Ge segregated at the Σ5 (210)[001] symmetric tilt grain boundary in fcc Rh, 0.81 nm² per solute atom
functional: RPBE
remark: only its sign in r2SCAN was checked against measurements
Rice-Wang change in the work of separation per solute atom (negative if embrittling) (solute at its most stable site on either fracture surface): -0.70 eV

otherwise adsorbate-free Ge(001)-(2×1), reaction CH2* → CH* + H* (decomposition of an adsorbed fragment; the group's H moves to a surface Ge atom that is bonded to its site) bridging neighbouring atoms of two dimers in one row (Ge and Ge), surface supercell of 2.56 nm²
functional: r2SCAN+rVV10
remark: this method missed its lab check on barriers; the surface rearranged as it relaxed
activation barrier: 2.76 eV

aluminum arsenide (AlAs), zinc diffusing interstitially, path: the lowest for long-range travel, charge +2
functional: HSE06
remark: not checked against measurements
lowest principal value of the saddle's elastic dipole less the ground state's orientation average (positive if it expands the crystal): -0.7 eV
middle principal value of the saddle's elastic dipole less the ground state's orientation average (positive if it expands the crystal): 0.8 eV
highest principal value of the saddle's elastic dipole less the ground state's orientation average (positive if it expands the crystal): 0.8 eV

amorphous oxide of Ga and Zn in the atomic ratio 1:2, Zn atom (bonded to 4 O; to 5 O without the defect; 2.04 Å from the defect) at an O vacancy with one H 3.9 Å away (charge -1; as H on metal; the missing O was bonded to 1 Ga and 3 Zn; the metals nearest to the vacant site are Zn at 1.5 Å, Zn at 1.6 Å, Zn at 1.8 Å, Zn at 2.0 Å and Zn at 3.3 Å)
functional: HSE06 on r2SCAN geometries
remark: such values missed their lab check; a learned potential made the glass; metals trap two of the electrons, and in HSE06 such forms are almost never as stable as charge +1
quadrupole coupling C_Q of ⁶⁷Zn: 16.5 MHz

γ-InSe:Sn (R3m) with 3.12% of In replaced by Sn (5.3 × 10^20 cm^-3), bulk layered crystal, periodic array of neutral dopants, site beside 3 Se and 1 In (in its layer's upper half, along z), at the undoped r2SCAN+rVV10 lattice, second-lowest competing form, moved to the site beside 3 Se and 1 In (in its layer's lower half, along z), site symmetry 3m
functional: r2SCAN+rVV10
remark: not checked against measurements
energy relative to the preferred form with site symmetry m: 0.05 eV
mean nearest-neighbor distance of Sn: 2.774 Å
shortest nearest-neighbor distance of Sn: 2.694 Å
longest nearest-neighbor distance of Sn: 3.014 Å
displacement of Sn from the lattice site: 0.11 Å
magnetic moment per dopant: 0.78 μB

quartz (silica) (P3_221), sulfur on the oxygen site neighboring gallium on the silicon site (S_O–Ga_Si), charge 0, spin 1/2, about C1 symmetry, nucleus: O with 2 Si at 1.62 Å, 3.08 Å from the atom with the most spin
functional: DD-PBE0 on HSE06 geometries
isotropic ¹⁷O hyperfine coupling a: -12.2 MHz
axial ¹⁷O hyperfine coupling b (A∥ = a + 2b): -3.09 MHz
quadrupole coupling eQVzz/h of ¹⁷O: -5.50 MHz
net spin on the atom (in its Voronoi cell): 0.023 electrons

cubic Y2O3 (Ia-3), N on O's site next to a vacancy of Y, charge 0, spin 1, on the Y site with 6 O at a mean 2.28 Å, about C1 symmetry, nucleus: O with 3 Y at 2.13 to 2.24 Å, 3.56 Å from the atom with the most spin
functional: r2SCAN on HSE06 geometries
quadrupole coupling eQVzz/h of ¹⁷O: -0.79 MHz
net spin on the atom (in its Voronoi cell): 0.008 electrons

antimony telluride (Sb2Te3), Te primary knock-on atom (PKA), tetradymite structure, PKA bonded to 3 Sb, 140-atom supercell at 0 K, r2SCAN+rVV10 lattice constants, recoil direction [-0.48 1 -0.52 -0.01], 46° off the nearest bond direction, impact parameter 0.2 Å to the Te atom 4.3 Å ahead, single trajectory at a PKA energy of 14.3 eV
functional: r2SCAN molecular dynamics
potential energy over the perfect crystal's (at 80.54 fs): 5.41 eV
potential energy over the perfect crystal's (at 119.08 fs): 7.45 eV
potential energy over the perfect crystal's (at 179.17 fs): 9.17 eV
potential energy over the perfect crystal's (at 261.67 fs): 9.26 eV
potential energy over the perfect crystal's (at 396.67 fs): 8.21 eV
potential energy over the perfect crystal's (at 591.67 fs): 6.49 eV

clean Pd(111) surface, O atom (bonded to C, and to Pd of the surface) of intact adsorbed HCOOH, 0.95 nm⁻² coverage
functional: RPBE ΔSCF on r2SCAN+rVV10 geometries
core-level O 1s binding energy (from the Fermi level, calibrated to one measured line): 531.84 eV

bare (100)-oriented MgO surface, one impact of a neutral 50 eV Ar atom, θ = 0°, impact parameters 0.62 Å to the topmost O and 1.48 Å to the topmost Mg, T = 0 K, depth z positive into the slab from the highest host atom, z < 0 above it
functional: r2SCAN molecular dynamics
remark: one trajectory, not a mean
gain in potential energy (at 306.1 fs): 23.60 eV
gain in potential energy (at 348.1 fs): 22.29 eV

aluminum nitride (AlN), titanium on the aluminum site neighboring lithium on the aluminum site (Ti_Al–Li_Al), charge -2, spin 1/2, about Cs symmetry, nucleus: Ti with 4 N at 1.86 to 2.16 Å, part of the defect and with the most spin
functional: PBEsol on HSE06 geometries
net spin on the atom (in its Voronoi cell): 0.794 electrons

interstitial H near the interface of amorphous La2O3 on amorphous SiO2, 3.0 Å into the amorphous La2O3 from interface 2, bonded to 1 La + 1 O at charge +1, bonded to 3 La at charge -1, Fermi level at the VBM of amorphous La2O3, against H2 molecules
functional: HISS
remark: one site in one model; its depth differs with its charge; not checked against measurements
formation energy (charge +1): -3.97 eV
formation energy (charge -1): 3.42 eV

the reaction Si2H6* → SiH3SiH2* + H* on Si-terminated TaSi2(10-12) precovered with 15.7 F per nm², 1.53 nm² cell
functional: harmonic transition-state theory on rev-vdW-DF2
remark: this method missed its lab check on clean surfaces' barriers; the layer has a lower arrangement that the search missed; the surface itself rearranges; counts from the reactant's rearranged layer; the search may have missed a lower arrangement of the layer; may include a further rebuilding of the surface
log10 of the reaction probability per collision from the gas (300 °C, if the layer doesn't block it): -7.2

an O vacancy in amorphous In-Ge oxide (In:Ge = 5:1)
functional: HSE06
remark: a learned potential made the glass; not checked against measurements
standard deviation over sites of the lowest single-hop barrier (charge +2, the vacancy moves): 0.32 eV

dissociation of adsorbed Si2H6 into adsorbed SiH3SiH2 and H on PF3-precovered Ni/Si-terminated NiSi(111) (2.6 PF3/nm²), A = 1.16 nm²
functional: RPBE//rev-vdW-DF2
remark: the layer rearranges into a higher form than its reference, and a lower one may exist; the reactant is unbound in this method, so this means little
activation barrier from the adsorbed reactant: 0.84 eV

polar orthorhombic (Pca21) ZrO2 with Nd on 6.25% of the cation sites and compensating vacancies on 1.56% of the O sites, (111) film at +2% biaxial strain, one quasi-random Zr30Nd2O63 cell, uniform polarization reversal through the tetragonal structure
functional: HSE06 on r2SCAN+rVV10 geometries
remark: the tetragonal structure is distorted; 4f levels left out
calculated band gap (at the transition state): 4.92 eV

SiMe3Cl adsorbed on bare zinc-blende ZnS(110), 0.82 intact molecules per nm²
functional: r2SCAN+rVV10
net Bader charge on the adsorbate: 0.05 e
vacuum level shift on adsorption: -0.93 eV

Re (P63/mmc), F migration by the interstitial mechanism
functional: r2SCAN
remark: not checked against measurements; reaching this path from the most stable site may cost more
migration barrier for diffusion in three dimensions (without zero-point energy): 1.55 eV
migration barrier for diffusion in three dimensions (with zero-point energy): 1.52 eV

reaction Ti(CH2)(CH3)Cp2* → Ti(CH3)Cp2* + CH2* on N/Ti-terminated TiN(100)
functional: RPBE//rev-vdW-DF2
remark: the barrier may be too low, as DFT didn't follow the whole path; the top lies below the separated reactants or products
activation barrier from the adsorbed reactant: 1.00 eV

dinickel silicide (Ni2Si) (Pnma), beryllium diffusion via vacancies, Ni-substitutional, in a pair with V_Ni, axes chosen so that c > a > b
functional: r2SCAN
remark: not checked against measurements
solute-vacancy binding energy (positive if they attract): 0.15 eV

MgAl2O4 spinel (Fd-3m), Cd on Al's site
functional: r2SCAN with HSE06 band edges
remark: a further charge may be stable; this method missed its lab check
highest stable charge: 0.00 e
lowest stable charge: -1 e

nickel (Ni) (Fm-3m), freestanding 1.8-nm-thick (111)-oriented thin film, 9-layer slab
functional: PBEsol
relaxed interlayer spacing (layers 1 and 2 from the top): 1.973 Å
relaxed interlayer spacing (layers 2 and 3 from the top): 1.998 Å
relaxed interlayer spacing (layers 3 and 4 from the top): 2.002 Å

titanium monosilicide (TiSi) (Pnma), Be impurity, chemical potentials bounded by the elemental phases or spontaneous vacancy formation, competing compounds not considered
functional: PBEsol on r2SCAN geometries
remark: not checked against measurements
equilibrium activation energy of diffusion as an interstitial, from its most stable site (Ti-rich): 4.88 eV
equilibrium activation energy of diffusion as an interstitial, from its most stable site (Si-rich): 3.17 eV

reaction Co(acac)3* → Co(CH3C(O)CHC(CH2)O)(acac)2* + H* on Co/Si-terminated CoSi(100) precovered with 1.9 N(CH3)2 per nm², 1.56 nm² cell, acac: acetylacetonate
functional: harmonic transition-state theory on optB88-vdW//rev-vdW-DF2
remark: the same calculation in rev-vdW-DF2 missed its lab check on clean surfaces' barriers; may be too fast, as any rise to the separated fragments isn't counted
log10 of the forward rate constant in s⁻¹ (200 °C): 8.1
log10 of the forward rate constant in s⁻¹ (300 °C): 9.0
log10 of the forward rate constant in s⁻¹ (400 °C): 9.6

decomposition of adsorbed CH3NH2 to adsorbed CH3 and adsorbed NH2 on Si/Ti-terminated Ti5Si3(0001)
functional: rev-vdW-DF2
remark: the program warned about an electronic state
C-N distance in the transition state (breaking bond): 1.97 Å
magnitude of the transition state's imaginary frequency (rigid slab): 583 cm-1
net Bader charge on the adsorbate in the transition state: -0.44 e
zero-point correction to the forward barrier: -0.18 eV

NbP (I41md), free-standing 0.67 nm thick (100) film, 4 atomic layers, with 2.6 O atoms/nm² adsorbed in an ordered layer on the top face, 300 K, current along [010], by projection on atomic spheres
functional: r2SCAN
remark: magnetic here, unlike the bulk, perhaps spuriously; functionals differ widely on its moments
share of the ballistic conductance (on the adsorbed O): 1.0 %
share of the ballistic conductance (layer 1 from the top, Nb/P): 19.3 %
share of the ballistic conductance (layer 2 from the top, Nb/P): 19.9 %
share of the ballistic conductance (layer 3 from the top, Nb/P): 19.9 %
share of the ballistic conductance (layer 4 from the top, Nb/P): 39.9 %

gas-phase dissociative electron attachment e⁻ + SbCl3(SMe2) → SbCl2(SMe2) + Cl⁻
functional: ωB97M-V//ωB97X-D3(BJ)
remark: not checked against measurements
thermochemical threshold energy at 0 K: -0.18 eV

hydroxylated β-Ga2O3(010) with a terminal-OH coverage of 5.8 per nm² and a bridging-OH coverage of 5.8 per nm², reaction O-H* + In(acac)3 → O-In(acac)2* + Hacac (first ligand exchange), surface supercell of 1.37 nm²
functional: ωB97M-V//r2SCAN+rVV10
remark: r2SCAN+rVV10 missed its lab check on barriers; the saddle may be that of another motion
overall barrier (largest rise from any state to a later one, desorption included): 1.55 eV

antipolar orthorhombic (Pbca) Hf0.5Zr0.5O2 with Sc on 9.38% of the cation sites and P on 9.38% of the cation sites, stress-free, one quasi-random Hf13Zr13Sc3P3O64 cell
functional: r2SCAN+rVV10
volume per cation site: 33.09 Å³

gaseous Ta(iPr)F4, name: tetrafluoro(isopropyl)tantalum
functional: G0W0@ωB97X-D3(BJ)//ωB97X-D3(BJ)
remark: not checked against measurements
binding energy of occupied level 1 (counted from the highest, with levels of like energy grouped): 10.6 eV
binding energy of occupied level 2 (counted from the highest, with levels of like energy grouped): 13.0 eV
binding energy of occupied level 3 (counted from the highest, with levels of like energy grouped): 14.2 eV
binding energy of occupied level 4 (counted from the highest, with levels of like energy grouped): 14.5 eV
binding energy of occupied level 5 (counted from the highest, with levels of like energy grouped): 14.8 eV
binding energy of occupied level 6 (counted from the highest, with levels of like energy grouped): 14.9 eV

amorphous 1:4:1 indium-gallium-zinc oxide, Ga atom (bonded to 4 O; 3.78 Å from the defect) at interstitial H (charge +1; as a hydroxyl; nearest metals Zn at 2.4 Å, Ga at 2.6 Å, In at 2.7 Å, Ga at 2.9 Å and Ga at 3.3 Å)
functional: r2SCAN
remark: such values missed their lab check; a learned potential made the glass
quadrupole coupling C_Q of ⁷¹Ga: 22.5 MHz
field-gradient asymmetry η: 0.32

dissociation of adsorbed SiI2OCH(CH3)2 into adsorbed SiIOCH(CH3)2 and adsorbed I on the Si-terminated (021) surface of C49-TiSi2 (indexed with a < c < b)
functional: harmonic transition-state theory on rev-vdW-DF2
remark: this method missed its lab check on barriers; the saddle is mainly another motion than the bond's breaking
log10 of the forward rate constant in s⁻¹ (200 °C): 12.0
log10 of the forward rate constant in s⁻¹ (300 °C): 12.0
log10 of the forward rate constant in s⁻¹ (400 °C): 12.0
log10 of the backward rate constant in s⁻¹ (300 °C, per site at unit coverages): 5.2